At the PBE+D3(BJ) level, MoNbS4 (#51) (at 2 GPa) (remark: doubtful) shows an average DOS within approximately ±0.4 eV of the Fermi level of 0.449 states/eV per atom.